{"formula": "Mo3ZrS8", "sg": "#44", "case": "(010) biaxial strain, ε = -1%", "xc": "r2SCAN+D3(BJ)", "longest distance from S to its first shell of neighbours [Å]": 2.559, "strain normal to the (010) plane [%]": 0.395}
{"formula": "Ni5PdCo3Fe3", "sg": "#25", "case": "4 GPa", "xc": "EAM (force field)", "volume [Å³ per atom]": 11.3}
{"formula": "CrV15", "sg": "#65", "xc": "PET-OMat-S (machine-learned potential)", "volume [Å³ per atom]": 13.3}
{"formula": "SnAg2MgTe3Se", "sg": "#40", "xc": "HSE06", "remark": "doubtful: it includes the strain energy of another functional's geometry", "energy relative to the Cm order with 50% unlike pairs [meV/atom]": 3.474}